DFT results

tetragonal In4NPAs2 in P-42m was studied in r2SCAN+SOC, where its mean density of states in a window of roughly ±0.4 eV centred on EF equals 0.134 states/eV per atom.
Pt substituting for Ir (next to 4 Ir, 6 Ta and 2 W) in Ta3WIr4 in Pmmm (1 in 16) was studied in DFT (r2SCAN), where its mean density of states in a window of roughly ±0.4 eV centred on EF equals 0.584 states/eV per atom.
The neutral boron interstitial in tetragonal Fe8Zn in I4/mmm (27-atom cell) was studied in hybrid DFT (HSE06), where its mean density of states in a window of roughly ±0.4 eV centred on EF equals 0.343 states/eV per atom, its DOS spin polarization near EF equals -39.40 % and its maximum local spin moment equals 3.005 μ_B.
monoclinic YZr5N6 in C2/m was studied in WC, where its mean density of states in a window of roughly ±0.4 eV centred on EF equals 0.306 states/eV per atom.
Sn substituting for Ga in BaAu2GaGe in Cmme (1 in 6) was studied in DFT (r2SCAN), where its mean density of states in a window of roughly ±0.4 eV centred on EF equals 0.454 states/eV per atom.
Within DFT (r2SCAN), neutral palladium on the scandium site (4-fold site) in trigonal Sc6PdSi2 in P31m (27-atom cell) is found to have a mean density of states in a window of roughly ±0.4 eV centred on EF of 0.996 states/eV per atom.
Within hybrid DFT (HSE06), a neutral Hf vacancy in Ti2HfNb2C5 in R3m (40-atom cell) is found to have a mean density of states in a window of roughly ±0.4 eV centred on EF of 0.211 states/eV per atom.
Substitutional cobalt on the titanium site in monoclinic ZrTiTe4 in P2/m (1 in 4) was studied in rVV10, where its mean density of states in a window of roughly ±0.4 eV centred on EF equals 0.483 states/eV per atom.